Calculated properties

| formula | symmetry | system | method | remark | result |
|---|---|---|---|---|---|
| RuAlO$_{3}$ | R$\bar{3}$ | - | DFT (r2SCAN) | doubtful: it includes the strain energy of another functional's geometry | formation enthalpy -2.09 eV per atom |
| antiperovskite Sc$_{3}$InN | - | (111)-plane biaxial strain: +2.4%, cell clamped out of plane | r²SCAN-L | - | density of electronic states g(E) within roughly 0.2 eV on either side of the Fermi level 0.539 states/eV per atom; total energy per atom referenced to zero strain 15.66 meV atom⁻¹; half-trace of the in-plane stress tensor (compression negative) 6.083 GPa |
| Fe$_{2}$Pt$_{3}$Ni$_{2}$ | I4mm | - | PET-OMat-S (machine-learned potential) | without LO-TO splitting | highest Γ-point phonon frequency 248 cm⁻¹ |
| Mg$_{2}$Gd$_{3}$Cd | Cmmm | - | PET-OMat-S (machine-learned potential) | - | formation enthalpy -0.20 eV per atom |